Compound  Case  Theory  Remark  Result
clean (10-10) surface of β-Si3N4  C atom (bonded to 2 H, C and S) of intact adsorbed EtSH, coverage 0.76 per nm²  r2SCAN on r2SCAN+rVV10 geometries  -  atoms-in-molecules (AIM) charge on C in the ground state -0.10 e
amorphous mixed oxide of indium, gallium and zinc in the atomic proportions 1:4:1  O atom (bonded to 3 Ga and 1 Zn; to 2 Ga and 1 Zn without the defect; 3.26 Å from the defect) at an O vacancy holding two H (charge +2; as one H on metal and a hydroxyl; the missing O was bonded to 2 Ga and 1 Zn; nearest metals Ga at 1.8 Å, Ga at 1.9 Å, Zn at 2.6 Å, Ga at 2.9 Å and Ga at 3.7 Å)  LAK on r2SCAN geometries  such values missed their lab check; a learned potential made the glass  ¹⁷O QCC (C_Q) 2.18 MHz
Nb diffusion along the Σ13 symmetric tilt grain boundary of bcc Mo with boundary plane (431) and tilt axis [-111]  -  RPBE  the same calculation in r2SCAN missed its lab check  E_m of the substitutional Nb–Mo vacancy pair along [-111] 1.49 eV; E_m of the substitutional Nb–Mo vacancy pair along [2-57] 1.73 eV; diffusion barrier of the Nb interstitial or interstitialcy along [-111] 1.53 eV; diffusion barrier of the Nb interstitial or interstitialcy along [2-57] 1.53 eV
vitreous HfAl2O5  reaction Hf-O + H2 → Hf-H + H-O of one molecule with one Hf-O bond, at one 2.11 Å bond picked as typical, with the attacked Hf bonded to 8 O, and the leaving O to 2 Al and 1 Hf at angles of 106° and 113° to the bond  r2SCAN+rVV10  not checked against measurements; a learned potential made the glass; other bonds change too; the search is unsure in glasses with a metal  pre-reactive complex energy relative to the separated reactants (free molecule and empty glass) 1.43 eV
missing oxygen atom in amorphous In-Ga-Zn oxide with In, Ga and Zn in the atomic ratio 1:1:2  -  r2SCAN meta-GGA  a learned potential made the glass; not checked against measurements  sample-to-sample standard deviation of the long-range migration barrier out of the deepest site, charge state +2 0.13 eV
4H-SiC(0001) with each top-layer Si atom saturated by one H  recoil ejection of SiH from the surface, kick 50° from the outward normal at a random open azimuth to the group SiH as a whole, which has 3 Si-C bonds to the surface and whose Si lies 1.49 Å below the highest atom, 0.98 nm² cell at 0 K, one trajectory after a recoil of 14.91 eV  r2SCAN molecular dynamics  -  potential energy change at 8.36 fs 3.84 eV; potential energy change at 17.41 fs 7.81 eV; potential energy change at 29.84 fs 9.57 eV; potential energy change at 43.39 fs 10.08 eV; potential energy change at 59.97 fs 10.19 eV; potential energy change at 78.38 fs 10.75 eV
the reaction Cu(CF3C(O)CC(CF3)O)(hfac)* → Cu(hfac)* + CF3C(O)CC(CF3)O* on Al/Cu-terminated η2-CuAl(001) (axes b < c < a)  hfac: hexafluoroacetylacetonate  r2SCAN+rVV10//rev-vdW-DF2  the same calculation in rev-vdW-DF2 missed its lab check; only an estimate, as no saddle converged  forward barrier E_a,fwd, referenced to the adsorbed reactant 0.68 eV
the aqueous cleavage of the Si-Si bond of Si(NH2)3-SiH3 (a cluster model of silicon-rich nitride) by water  3 further explicit waters, in pure water, an alternative to the lowest path found, associative path  LC-ωPBE-D3(BJ)/SMD//B3LYP-D4  this method missed its lab check  ΔG‡ at 25 °C (maximum rise in G from the reactants or any prior minimum) 79.0 kJ/mol
Br/Pd(111) with 3.8 Br atoms nm⁻² adsorbed on the originally clean surface  reaction 1/2 Br2(g) → Br(surface), 0.79 nm² cell  r2SCAN+rVV10  this method missed its lab check; its electronic state is in doubt; r2SCAN+rVV10's magnetism here may be an artefact  integral reaction energy at this coverage, averaged from zero coverage -2.13 eV; coverage-averaged reaction energy, 1.3 nm⁻² → this coverage -2.12 eV
α-TeO2  Au on the Te site, with the pure elements as reservoirs  HSE06 hybrid DFT  an unsure finite-size correction; not checked against measurements  defect formation energy of the -5 charge state for E_F at the valence band edge 17.55 eV
amorphous In-Ga-O with In:Ga = 2:1  O atom (bonded to 3 In and 1 Ga; 3.99 Å from the defect) (the higher in coupling of 2 such) at interstitial H (charge -1; as H on metal; nearest metals Ga at 1.6 Å, In at 2.5 Å, In at 2.8 Å, In at 3.0 Å and Ga at 3.2 Å)  LAK on r2SCAN geometries  such values missed their lab check; a learned potential made the glass; usually not the lowest form at this charge  ¹⁷O QCC (C_Q) 3.18 MHz
amorphous In-Ga-Zn oxide (In:Ga:Zn = 1:3:2)  metal with a share of the trapped electrons at an O vacancy (charge 0)  HSE06 on r2SCAN geometries  such values missed their lab check; a learned potential made the glass; some sites include a lasting rearrangement of the glass  max abs(C_Q) of ⁷¹Ga for 35 sites with Ga as that atom 31.6 MHz; 1σ variability of the ⁷¹Ga QCC magnitude (C_Q) among 35 Ga sites 6.5 MHz; mean magnitude of the ⁷¹Ga quadrupole coupling constant C_Q over the 32 sites bonded to 3 O 20.0 MHz; mean magnitude of the ⁷¹Ga quadrupole coupling constant C_Q over the 3 sites bonded to 4 O 14.7 MHz